formula & functional & remark & shortest molybdenum-molybdenum bond from adsorbate to surface [Å] & d(C_ads–Mo_surf), shortest [Å] & d(H_ads–Mo_surf), shortest [Å] & d(N_ads–Mo_surf), shortest [Å] & d(C–H) in the adsorbate [Å] & maximum C–C bond distance in the adsorbate [Å] \\
\hline
Mo(CH3C(CH2)(CH3)N)((CH3)3CN) adsorbed on Mo(110) & rev-vdW-DF2 & a ligand is bound by another atom than usual & 2.40 & 2.29 & 2.08 & 2.07 & 1.14 & 1.55 \\